DFT-r2SCAN run on Zr3Sb (Pm-3m), in the Ti3Sb lattice finished: mean NN distance = 2.928 Å, average of the 12 shortest interatomic distances from the Zr site = 2.928 Å
DFT-PBEsol run on ZnMoN2 (P63mc), +2% biaxial strain in the (10-10) plane finished: N(E) within ~0.2 eV of E_F = 0.049 states/eV per atom, energy relative to the unstrained structure = 14.49 meV atom⁻¹, direction-averaged in-plane stress σ_ip (positive for tension) = 10.75 GPa
DFT-r2SCAN run on PdTa (P4/nmm) finished: electron-phonon resistivity at 300 K = 14.7 micro-ohm cm
PBEsol+U run on Hf2La2O7 (C2/m) finished: atomic volume = 17.8 Å³/atom